Computed values

When Ba2GeS5 in Cm is calculated with r2SCAN+rVV10 shifted to the HSE06 gap, the n∞ is 2.25, the optical permittivity ε_opt is 5.08, the refractive index at a wavelength of 589 nm is 2.37, the birefringence in the long-wavelength limit is 0.081, the birefringence value (Δn) at λ = 589 nm is 0.076 and the photon energy hν at the 1 per micron onset of direct absorption is 2.92 eV.
We ran r2SCAN meta-GGA on Al7Cu2Zr3 in R-3m and found that its main component Vzz of the EFG tensor at Cu is 0.18 ×10²¹ V/m², its η of the EFG at Cu is 0.00, its absolute value of eQV_zz/h at the copper nucleus is 0.975 MHz and its position of the highest-frequency peak in the copper NQR spectrum is 0.488 MHz.
We ran r2SCAN meta-GGA on Zn2Cu2La3P4 in P-3m1 and found that its imaginary part of the dielectric constant due to interband transitions at 0.5 eV is 5.8, its imaginary part of the dielectric constant due to interband transitions at 0.75 eV is 2.3, its imaginary part of the dielectric constant due to interband transitions at 1 eV is 3.4, its imaginary part of the dielectric constant due to interband transitions at 1.25 eV is 6.9, its imaginary part of the dielectric constant due to interband transitions at 1.5 eV is 15 and its imaginary part of the dielectric constant due to interband transitions at 2 eV is 12.
When MoCrF6 in R-3 is calculated with r2SCAN+SOC, the Cr orbital magnetic moment (spin quantization axis along c) is -0.025 Bohr magnetons, the Mo orbital magnetic moment (spin quantization axis along c) is -0.072 Bohr magnetons, the orbital moment per Cr atom (M ∥ a) is -0.025 Bohr magnetons and the orbital moment per Mo atom (M ∥ a) is -0.074 Bohr magnetons.
When ZnCuNi2 in P4/mmm is calculated with r2SCAN meta-GGA, the absolute value of eQV_zz/h at the copper nucleus is 11.1 MHz, the position of the highest-frequency peak in the copper NQR spectrum is 5.55 MHz, the main component Vzz of the EFG tensor at Zn is -0.90 ×10²¹ V/m², the η of the EFG at Zn is 0.00, the absolute value of eQV_zz/h at the zinc nucleus is 2.66 MHz and the position of the highest-frequency peak in the zinc NQR spectrum is 0.797 MHz.
We ran r2SCAN meta-GGA on Al6NiBa in P4/mmm and found that its absorption cross section per particle volume (C_abs/V) for a small sphere immersed in water, 400 to 700 nm is 11 μm²/μm³ and its absorption cross section per particle volume (C_abs/V) for a small sphere immersed in water, 700 to 1350 nm is 6.4 μm²/μm³.
When AgInGe2O6 in C2/c is calculated with r2SCAN meta-GGA, the E_form is -1.5 eV per atom.
We ran r2SCAN shifted to the HSE06 gap on γ-calcium metaphosphate and found that its n∞ is 1.58, its optical permittivity ε_opt is 2.50, its refractive index at a wavelength of 589 nm is 1.59, its birefringence in the long-wavelength limit is 0.012, its birefringence value (Δn) at λ = 589 nm is 0.012 and its Abbe no. is 82. As measured, CaP2O6 (tetragonal) has a refractive index of 1.588.
We ran r2SCAN meta-GGA on VPtS2 in P63/mmc and found that its G is 75.9 GPa, its modulus of elasticity is 194 GPa, its Poisson ratio is 0.28, its mass density is 8.30 g/cm3, its bulk modulus B is 129 GPa and its A^U is 1.5.
We ran r2SCAN meta-GGA on RuV8 in I4/mmm and found that its calculated E_gap is 0.0 eV.
We ran r2SCAN+rVV10 on La2I5Cl in Pm and found that its chlorine 3p band centre (filled states only, valence band top at zero) is -2.99 eV.
We ran r2SCAN+U on LiMn2O10S2 in P1 and found that its nearest-neighbour S–O distance is 1.46 Å, its nearest-neighbour Mn–O distance is 1.80 Å and its nearest-neighbour Li–O distance is 1.94 Å.
When K6AtCl5 in C2/m is calculated with r2SCAN+rVV10, the average Bader volume of K is 21.9 Å³, the average Bader volume of At is 60.2 Å³ and the average Bader volume of Cl is 40.5 Å³.
We ran HSE06 hybrid DFT on CsNaPdH2 in I4mm and found that its calculated Eg^dir is 1.61 eV and its calculated SOC-corrected band gap is 0.79 eV.
We ran r2SCAN+rVV10 on CeBrCl3 in C2/m and found that its main component Vzz of the EFG tensor at Ce is 10.3 ×10²¹ V/m², its η of the EFG at Ce is 0.22, its main component Vzz of the EFG tensor at Br is -11.5 ×10²¹ V/m², its η of the EFG at Br is 0.62, its absolute value of eQV_zz/h at the bromine nucleus is 85.6 MHz and its position of the highest-frequency peak in the bromine NQR spectrum is 45.5 MHz.
When Zr2C (dizirconium carbide) in Pnma is calculated with r2SCAN meta-GGA, the lightness (L*) is 68, the CIELAB a* (+ red, − green) is 1, the CIELAB b* (+ yellow, − blue) is 0.00 and the CIE 1976 a,b chroma is 1.
When PuInPbCl6 in P-31c is calculated with r2SCAN+U, the E_form is -1.7 eV per atom.
When OsAg2KCl8 in P-1 is calculated with r2SCAN+rVV10, the electron effective mass for density of states calculations is 5.2 m_e, the 300 K effective density of conduction-band states NC is 3e+20 per cm³, the separation between the lowest conduction band and the next one of the same spin is 0.02 eV, the mh* is 3.8 m_e, the density of states effective mass of holes is 4.2 m_e and the valence-band effective DOS at 300 K is 2.1e+20 per cm³.
When AcSrAsSe in R3m is calculated with r2SCAN+rVV10 shifted to the HSE06 gap, the calculated energy difference ΔE (absorption onset minus band gap) is 0.26 eV, the photon energy hν at the 10 per micron onset of direct absorption is 2.09 eV, the α_direct at λ = 589 nm is 10 per μm and the ideal solar conversion efficiency of a 0.5 micron thick PV cell without phonon-assisted absorption is 22.5 %.
We ran r2SCAN meta-GGA on Ga11ZnHf4 in P4mm and found that its Hf 5d contribution to N(EF) in states per eV per Hf atom is 0.42, its Zn 3d contribution to N(EF) in states per eV per Zn atom is 0.010, its Ga 4s contribution to N(EF) in states per eV per Ga atom is 0.033 and its Ga 4p contribution to N(EF) in states per eV per Ga atom is 0.11.
When In4RhCoSr2 in Amm2 is calculated with r2SCAN meta-GGA, the 11 component of the elastic stiffness tensor in Voigt notation is 90.2 GPa, the 12 component of the elastic stiffness tensor in Voigt notation is 54.4 GPa, the 13 component of the elastic stiffness tensor in Voigt notation is 24.9 GPa, the 22 component of the elastic stiffness tensor in Voigt notation is 81.2 GPa, the 23 component of the elastic stiffness tensor in Voigt notation is 33.6 GPa and the 33 component of the elastic stiffness tensor in Voigt notation is 56.6 GPa.
We ran r2SCAN shifted to the HSE06 gap on FrRa2Nb3O10 in P4/mmm and found that its refractive index at 589 nm (E ⊥ c) is 2.16 and its refractive index along the c axis at 589 nm is 2.15.
We ran r2SCAN meta-GGA on Ni2Cu2Zn in C2/m and found that its width of the hyperbolic region is 0.00 eV and its interband ε2 averaged over 800–2500 nm is 28.
When Cr4HgSe8 in F-43m is calculated with r2SCAN meta-GGA, the nearest-neighbour Cr–Se distance is 2.50 Å and the nearest-neighbour Hg–Se distance is 2.57 Å.